DFT results

Ar(111) with a CaTe(100) overlayer by r2SCAN+rVV10 with HSE06 band edges -> valence band lineup (CaTe measured from Ar) 6.36 eV, conduction band lineup (CaTe measured from Ar) -2.03 eV
PbF$_2$(110) with a CuInSe$_2$(110) overlayer by r2SCAN+rVV10 with HSE06 band edges -> valence band lineup (CuInSe$_2$ measured from PbF$_2$) 2.71 eV, conduction band lineup (CuInSe$_2$ measured from PbF$_2$) -1.98 eV
Bi$_2$Te$_2$Se(0001) with a Li$_2$CeP$_2$(0001) overlayer by r2SCAN+rVV10 with HSE06 band edges -> valence band lineup (Li$_2$CeP$_2$ measured from Bi$_2$Te$_2$Se) 0.383 eV, conduction band lineup (Li$_2$CeP$_2$ measured from Bi$_2$Te$_2$Se) 1.52 eV
Bi$_2$Te$_2$Se(0001) with a HfO$_2$(010) [Pbca] overlayer by r2SCAN+rVV10 with HSE06 band edges -> valence band lineup (HfO$_2$ measured from Bi$_2$Te$_2$Se) -2.84 eV, conduction band lineup (HfO$_2$ measured from Bi$_2$Te$_2$Se) 2.87 eV